Calculated properties

r²SCAN+rVV10 run on OsPS (P21/c) finished: first-stage gravimetric sulfur release capacity = 12.7 %
r2SCAN meta-GGA run on CuPS (Pnma) finished: first-stage gravimetric sulfur release capacity = 5.1 %